Calculated properties

| formula | space group | system | method | remark | result |
|---|---|---|---|---|---|
| zinc blende AlN with Er on 25% of the cation sites | - | stress-free, one quasi-random Al36Er12N48 cell | r²SCAN+rVV10 | not checked against measurements | E − E_wz 111.5 meV per formula unit |
| amorphous Al2O3 surface bearing 7.2 OH groups per nm² | - | reaction O-H* + MoCl5 → O-MoCl4* + HCl at a full inhibitor layer of butanoic acid (bound by nPrCOOH + OH* → C4H7O2* + H2O; 4.5 per nm²), less one molecule per cell,, 1.11 nm² surface unit cell | HSE06-D3(BJ)//r²SCAN+rVV10 | not checked against measurements; an unconfirmed saddle; one patch of a glass that a learned potential made; the reference layer relaxed to a lower form; the slab has a lower form | E_TS − E(separated reactants) 0.43 eV; barrier height measured from the adsorbed state 1.91 eV; increase in TS energy caused by the inhibitor, relative to the uninhibited surface, each at its best site 1.88 eV |
| hydroxylated monoclinic ZrO2(001) (7.5 bridging OH per nm²) with adsorbed NH3 | - | intact molecule, surface coverage 0.93 nm^-2 | r²SCAN+rVV10 | - | Bader charge on the adsorbate (net, positive for electron loss) 0.07 e; vacuum-level change caused by the adsorbate -0.57 eV |
| Si2N2O | Cmc21 | C on N's site next to C on N's site, charge +1, spin 1/2, about C1 symmetry, nucleus: Si with 1 O at 1.62 Å, 2 N at 1.71 to 1.72 Å and 1 C at 1.83 Å, 1.83 Å from the atom with the most spin | HSE06 | this charge is never the stable one | atomic spin population (Voronoi partitioning) 0.010 electrons; s contribution to the site's PAW-sphere spin magnetisation -0.003 electrons; local p-channel spin population (PAW-sphere projection) -0.005 electrons; d-projected spin magnetization within the atom's PAW sphere 0.006 electrons |
| the reaction [CH3][N]1[SiH]2[N]([CH3])[C]12[CH3]* → cyclo[C(CH3)(NCH3)N(CH3)SiH]* on Ir(111) | - | - | optB88-vdW//rev-vdW-DF2 | the same calculation in rev-vdW-DF2 missed its lab check; a pose with a barely broken bond is lower; it probably has a faster way to split; further bonds break past the saddle; the top lies below the separated reactants or products | activation energy (E_a) relative to the adsorbed reactant state 0.40 eV |
| H2S adsorbed on a free sheet of graphene | - | coverage 0.77 per nm², intact | r²SCAN+rVV10 | - | closest nonbonded contact between adsorbate S and surface C 3.33 Å; maximum change in S–H bond length upon adsorption 0.002 Å |
| amorphous InGaZnO4 bearing 6.9 OH groups per square nanometer | - | C atom (bonded to O and 2 C, and to O of the surface) of intact adsorbed hexafluoroacetylacetone (enol), adsorption density 0.86 nm⁻² | PBEsol ΔSCF on r²SCAN+rVV10 geometries | not checked against measurements; one small patch, and a learned potential made the glass; the surface is metastable, as it has a lower form; at best metastable, as a reacted form is lower; a bond of the surface opens | XPS chemical shift of C 1s referenced to C bound to O and 2 C in gaseous Hhfac, with bond lengths to heavy atoms of 1.23, 1.43 and 1.54 Å -0.96 eV |
| process CrO2F(g) + e⁻ → CrO2(g) + F⁺(g) + 2e⁻ | - | - | CCSD(T)//ωB97X-D3(BJ) | not checked against measurements; some of this molecule's thresholds have a large triples correction; spin-contaminated | E_th (thermochemical, 0 K) 22.36 eV |
| a regular Ga-O bond near the interface of amorphous Al2O3 on amorphous In3GaZn2O8 | - | 0.4 Å into the amorphous Al2O3 from interface 1, total charge 0, reaction: Ga-O + HF → Ga-F + H-O | HISS | one path at one site in one model; an end point may not be fully relaxed; not checked against measurements | energy change from the isolated neutral site and gaseous HF to the initial state 0.19 eV; relative energy of the transition state (zero: separated neutral site and HF gas molecule) 0.36 eV; final-state energy relative to the isolated neutral site and gas-phase HF 0.19 eV |
| amorphous In-Sn-Zn oxide (In:Sn:Zn = 1:1:1) | - | - | r2SCAN | a learned potential made the glass; not checked against measurements | Zn coordination number distribution, CN = 3 3 %; Zn coordination number distribution, CN = 4 61 %; Zn coordination number distribution, CN = 5 33 %; Zn coordination number distribution, CN = 6 2 % |
| bcc Mo Σ19 (116)[1-10] symmetric tilt grain boundary containing B | - | 0.61 nm² per solute atom | PBEsol | only its sign in r2SCAN was checked against measurements | Rice-Wang embrittlement energy per solute atom, signed negative for embrittlers and positive for cohesion enhancers, solute at its lowest-energy site on either fracture surface 0.40 eV |
| In2O3 with an amorphous structure | - | In atom (bonded to 5 O; 3.76 Å from the defect) at an O vacancy holding two H (charge 0; as two H on metals; the missing O was bonded to 4 In; nearest metals In at 2.0 Å, In at 2.1 Å, In at 2.9 Å, In at 3.2 Å and In at 3.6 Å) | HSE06 on r²SCAN geometries | such values missed their lab check, which had only other elements; a learned potential made the glass; the structure isn't a minimum in HSE06 | quadrupole coupling constant C_Q of ¹¹⁵In 244 MHz |
| clean ruthenium (0001) surface | - | reaction [C5H7O2]* + Ru(PhEt)(Et-chd) → [C5H7O2]Ru(PhEt)* + Et-chd (Ru(PhEt)(Et-chd) = (1-ethyl-1,4-cyclohexadiene)(ethylbenzene)ruthenium) at a full inhibitor layer of acetylacetone (enol) (bound by Hacac → C5H7O2* + ½ H2; 2.5 per nm²), less one molecule per cell,, 1.57 nm² supercell, gas pressure 10 Pa | transition-state theory on r²SCAN+rVV10 | not checked against measurements; from a constrained structure, not a true saddle; the constraint may raise the top; the true top may be higher; with estimated vibrations | activation energy for reaction out of the adsorbed state from the Arrhenius equation at 250 °C 2.24 eV; log10 of the pre-exponential factor for the reaction from the adsorbed state in s⁻¹ at 250 °C 15.0; log10 of the surface reaction rate constant relative to the adsorbed state, k in s⁻¹, T = 250 °C -6.6; log10 of the reactive sticking probability at 250 °C -14.4 |
| single Zn adatom on a free-standing pristine GaS monolayer | - | at the saddle point for penetration through the sheet | r²SCAN+rVV10 | - | normal distance to the central plane of the 2D layer 0.05 Å; atoms-in-molecules (AIM) charge on Zn 0.34 e; Hirshfeld-partitioned spin magnetization on Zn 0.00 μB; net spin magnetization 0 μB; r_min(Zn–Ga) 2.32 Å; r_min(Zn–S) 2.43 Å |
| cyclo[CH2CH2CH2CHCH]* → cyclo[CH2CH2CHCHCH]* + H* on CsCl-type RuSi(110) with mixed Ru/Si termination | - | - | optB88-vdW//rev-vdW-DF2 | not checked against measurements | reaction energy with each species adsorbed separately 0.46 eV |
| first transition structure for hydrolytic scission of the Si-Ge bond of SiH(GeH3)2-GeH3, a molecular model of SiGe, in water | - | 3 further explicit waters, in pure water, associative path; at this point: Si-O forms and 2 H transfers | B3LYP-D4/C-PCM | - | interatomic distance r(Si-Ge) for the bond to the departing group 2.624 Å; modulus of the imaginary frequency ω_i 375 1/cm; length of the forming Si–O bond 1.869 Å; entering group–reaction centre–leaving group angle 175 degrees |
| extra zinc atom in amorphous SiO2 with an OH content of one group per six Si atoms | - | charge state q = 0, lowest-energy site per supercell, averaged over supercells | PBEsol on r²SCAN geometries | not checked against measurements; the glass is a bond-switching model | insertion energy relative to bulk Zn 0.90 eV; incorporation energy relative to an isolated Zn atom -0.68 eV |
| α-cristobalite SiO2(101) with 4.9 single silanols per nm² | - | reaction O-H* + SiHCl3 → O-SiCl3* + H2 (first ligand exchange), 1.63 nm² cell | HSE06-D3(BJ)//r²SCAN+rVV10 with a ωB97M-V cluster correction | not checked against measurements | reactant adsorption energy (negative if bound) -0.51 eV; reaction energy with reactants and products at infinite separation -1.33 eV; E(adsorbed products before desorption) − E(separated reactants) -1.39 eV; E_des of the gas-phase product 0.06 eV |
| Nb2LaRb2O7 | Cmcm | structure relaxed with r2SCAN, axes chosen so that a > b > c | r2SCAN | - | ballistic conductance per unit area across the (111) plane 0.188 ×10¹⁵ S/m² |
| β-Si3N4 | - | (P_{Si} + Va_{Si}) complex, q = -3 | r2SCAN | such values missed their lab check | ΔE_B(Si 2p) relative to the perfect crystal (initial state, mean of 2 atoms 3.1 Å from the defect centre) -1.00 eV; ΔE_B(N 1s) relative to the perfect crystal (initial state, mean of 2 atoms 3.1 Å from the defect centre) -3.87 eV; average initial-state Si 2p core-level shift (CLS, binding-energy scale) from pristine bulk for 2 atoms in the shell 3.4 Å from the defect center, lower in value of the shell's 2 environments -2.29 eV; Si 2p BE shift vs. defect-free bulk in the initial-state approximation (single atom 3.4 Å from the defect centre, higher-valued of 2 environments at this distance) -0.97 eV; ΔE_B(Si 2p) relative to the perfect crystal (initial state, mean of 2 atoms 4.5 Å from the defect centre) -2.25 eV |
| diamond cubic Si | - | Mg_{Si}, charge +1, spin 3/2, about Td symmetry, nucleus: Si with 4 Si at 2.33 to 2.36 Å, 3.9 Å from the atom with the most spin, mean of 12 alike | DD-PBE0 on HSE06 geometries | - | atomic spin population (Voronoi partitioning) 0.032 electrons |
| layer of Si adatoms on the Si-terminated (110) surface of Mo5Si3 | - | 1.01 nm² surface supercell | rev-vdW-DF2 | - | work function of the adsorbate-covered surface at 17.9 per nm² 4.39 eV; average Bader charge per adsorbate at a coverage of 17.9 nm⁻² 0.00 e |
| the reaction CH3CHCH* → CH2CHCH* + H* on Si-terminated hexagonal MoSi2(10-11) | - | - | RPBE//rev-vdW-DF2 | - | activation energy (E_a) relative to the adsorbed reactant state 1.25 eV |
| gas-phase reaction GeMe3(NEt2) → GeMe3 + NEt2 | - | - | r²SCAN-D4//PBE0-D3(BJ) | not checked against measurements | DH_298 (bond dissociation enthalpy) 279.0 kJ mol⁻¹ |
| 4H-SiC | P6_3mc | (Ti_{Si} + C_{i}) complex, 4H polytype, charge 0, Cs symmetry, local vibrational mode: the 2nd highest of 3, an asymmetric Si-C-Ti stretch | RPBE at r²SCAN's lattice | may lie within the host's longitudinal optical band | ν_harm 970 1/cm |
| a free-standing (110) film of 8 cation layers cut from polar orthorhombic (Pca21) Hf0.5Zr0.5O2 | - | polar axis c, Hf and Zr in alternate planes, with 3 × (O added as a peroxide) on each face per 37 Å² cell | r²SCAN+rVV10 | not checked against measurements | percent change in the distance between cation planes 7 and 8 with respect to the bulk (counting from the side with the higher vacuum level) 4.4 % |
| GaH(NH2) + H channel of gas-phase GaH2(NH2) dissociation | - | - | B2GP-PLYP-D3(BJ)//ωB97X-D3(BJ) | not checked against measurements | bond dissociation energy (BDE) at 0 K 3.41 eV |
| 3-layer WS2 slab with the stacking sequence AbA BcB AbA | - | stacking read from the bottom up, capitals denote anions, perpendicular displacement field D/ε0, positive from bottom to top, ions clamped, steps taken as upper minus lower vacuum with the bare field's potential drop subtracted | rev-vdW-DF2 | not checked against measurements | potential step ΔV under a vertical field of 2 V/nm 3118.5 mV |
| interstitial hydrogen in amorphous indium gallium zinc oxide (In:Ga:Zn = 4:1:1) | - | independent structural model 7 with 174 atoms | DD-PBE0 | a learned potential made the glass; not checked against measurements; corrected for the glass's own relaxation | position of the (+1/-1) defect level below the bottom of the conduction band (energetically most favourable site for each charge, hydride centres only at -1) -0.59 eV; trap depth below E_C of the (+1/-1) level, with the energetically preferred site taken for each charge -0.48 eV |
| interstitial hydrogen in amorphous indium gallium zinc oxide (In:Ga:Zn = 2:1:3) | - | Δμ = 0 relative to ½H2, E_F = CBM, sample 1 with 162 atoms | HISS | a learned potential made the glass; not checked against measurements | ΔE_f of the most stable configuration among the sites, q = +1 -1.06 eV; formation energy at the energetically preferred site for net charge -1, taking only the hydride form for the -1 state 0.24 eV |
| In2O3 (Ia-3) doped on In sites at an atomic ratio Ge/(Ge + In) = 6.25% (1.9×10²¹ cm⁻³) | - | dopants: neutral and periodic, site neighbors: 6 O, lattice: undoped r2SCAN, site symmetry: -3, SOC: off | TASK on r²SCAN geometries | not checked against measurements; another form is close in energy, and other methods may prefer it | Fermi level position above the CBM (pristine host, same electron density, compensating jellium) 1.611 eV |
| amorphous In-Ga-Zn-O (In:Ga:Zn = 1:3:2) | - | mean spectrum of 8 random O atoms, no defects, quench #1, broadening = 1 eV, energy calibrated to expt. ZnO peak | r²SCAN with half a core hole | such values missed their lab check; a learned potential made the glass | O K-edge absorption threshold (taken at a cross-section of 0.25 Mb) 532.08 eV; O K-edge XAS centroid (528–548 eV) 539.06 eV; O K-edge XANES peak energy (peak 1 of 2) 535.5 eV; energy of the 2nd of 2 peaks in the O K-edge XANES 539.7 eV |